{"compound": "tetragonal Co-Pt-Ni compound CoPt6Ni5", "space_group": "P4/mmm, no. 123", "system": "neutral nickel-site vacancy (V(Ni)) (site 3 of 3), 48-atom supercell, referenced to the pure elements", "method": "SevenNet-l3i5 (machine-learned potential)", "ΔEf [eV]": 1.1}
{"compound": "monoclinic Zn4In4PO9", "space_group": "Cm, no. 8", "system": "pair in the far arrangement", "method": "r2SCAN+D3(BJ)-ATM", "computed energy separation between the highest filled and lowest empty states [eV]": 0.000}
{"compound": "CaBiSbO4", "space_group": "Cm", "method": "hybrid DFT (HSE06)", "remark": "doubtful: it includes the strain energy of another functional's geometry", "mixing energy relative to CaBi2O4 and CaSb2O4 in the C2/m structure [meV atom⁻¹]": 6.503}
{"compound": "orthorhombic Nb6Mo5Ge (niobium molybdenum germanide)", "space_group": "Immm, no. 71", "method": "PET-OMat-S (machine-learned potential)", "bulk modulus K [GPa]": 199}
{"compound": "monoclinic Ga2Al3N5 (gallium aluminum nitride)", "space_group": "C2/m, no. 12", "system": "(100)-oriented surface, 9.8 Å slab", "method": "DFT-LDA", "E_vac − E_VBM [eV]": 5.0}
{"compound": "TiAl5", "space_group": "Cmmm", "system": "neutral H interstitial, 36-atom cell, Al-rich", "method": "AM05", "remark": "doubtful: it includes the strain energy of another functional's geometry", "ΔEf [eV]": 0.4}
{"compound": "monoclinic BiAt", "space_group": "C2/m, no. 12", "system": "tellurium at the bismuth position (Te(Bi)) (5-fold site), 1 of 12 replaced", "method": "r2SCAN+D3(BJ)", "net spin magnetic moment per cell [μ_B]": 1, "largest local magnetic moment (spin contribution) [μ_B]": 0.428}
{"compound": "beta-TaNO", "space_group": "P21/c", "system": "Pt substituting for Ta, 1 in 8", "method": "r2SCAN+rVV10", "net spin magnetic moment per cell [μ_B]": 1, "largest local magnetic moment (spin contribution) [μ_B]": 0.559}